Crystal, Symmetry, Case, Method, Result
HfNi3Pt3Ti, Fmmm, -, r2SCAN meta-GGA, first-shell Ni bond distance (max.) 2.763 Å
Ni5Sn, Cmmm, +2% (001) biaxial strain, r2SCAN meta-GGA, first-shell Ni bond distance (max.) 2.667 Å; out-of-plane strain normal to (001) -2.678 %
Ni3Sb2, Ibam, -1% (001) biaxial strain, r2SCAN meta-GGA, first-shell Ni bond distance (max.) 3.194 Å; out-of-plane strain normal to (001) 0.831 %
Zr2NiGeSi, C2/m, +1.2% biaxial strain in the (001) plane, r2SCAN meta-GGA, first-shell Ni bond distance (max.) 2.454 Å; out-of-plane strain normal to (001) -1.122 %